{"formula": "Al3AgSc2", "sg": "Fmmm", "xc": "r2SCAN", "magnetization M [μB per atom]": 0.05}
{"formula": "Cu2MnSnSe2S2", "sg": "C2", "xc": "r2SCAN", "magnetization M [μB per atom]": 0.00}
{"formula": "CsK2Mn3P4O14Cl", "sg": "P2/c", "xc": "r²SCAN+U", "magnetization M [μB per atom]": 0.00}
{"formula": "Ni21Fe2B6", "sg": "Fm-3m", "xc": "r2SCAN", "magnetization M [μB per atom]": 0.39}
{"formula": "Mn2LaB2", "sg": "I4/mmm", "xc": "r2SCAN", "magnetization M [μB per atom]": 0.89}
{"formula": "PdCo4Se8", "sg": "F-43m", "xc": "r2SCAN", "magnetization M [μB per atom]": 0.00}
{"formula": "MgFe2Rh3", "sg": "P4/mmm", "xc": "r2SCAN", "magnetization M [μB per atom]": 1.53}
{"formula": "PuNaO4", "sg": "P2_1/c", "xc": "r2SCAN", "magnetization M [μB per atom]": 0.00}
{"formula": "FeMgB4", "sg": "Cmmm", "xc": "r2SCAN", "magnetization M [μB per atom]": 0.00}
{"formula": "Sc5Co2In2Ga", "sg": "P4/mbm", "xc": "r2SCAN", "magnetization M [μB per atom]": 0.00}
{"formula": "Cr4Cu3O12", "sg": "Im-3", "xc": "r²SCAN+U", "magnetization M [μB per atom]": 0.00}
{"formula": "Zr3TiN", "sg": "Pm-3m", "xc": "r2SCAN", "magnetization M [μB per atom]": 0.00}